According to r2SCAN + SOC, electrons in Ba2ZnBiSb (space group Cmc21) (remark: The undoped crystal's own electrons and holes change the coefficient by 10 μV/K or more up to 10¹⁹ per cm³ at 600 K and up to 10¹⁹ at 900 K, and the second set's often at heavier doping and lower temperature too. Those values hang on the gap, and on giving electrons and holes the same relaxation time. r2SCAN usually makes a gap too narrow. HSE06 gives these bands a gap of 0.25 eV) has a S (300 K, doping 1e+18 cm⁻³) of -208 μV K⁻¹, a S (300 K, doping 1e+19 cm⁻³) of -91 μV K⁻¹ and a S (300 K, doping 1e+20 cm⁻³) of -67 μV K⁻¹.